DFT results

[hybrid DFT (HSE06)] polar orthorhombic hafnium dioxide (Pca2₁), La_Hf–La_Hf center (remark: the host may rearrange around La_Hf–La_Hf(+1)): magnetic moment (q = +1) = 1 Bohr magnetons
[hybrid DFT (HSE06)] alpha-aluminium oxide, Zn_Al–C_Al center: magnetic moment (q = +2) = 2 Bohr magnetons, magnetic moment (q = +1) = 1 Bohr magnetons, magnetic moment (q = 0) = 0 Bohr magnetons, magnetic moment (q = -1) = 1 Bohr magnetons, magnetic moment (q = -2) = 0 Bohr magnetons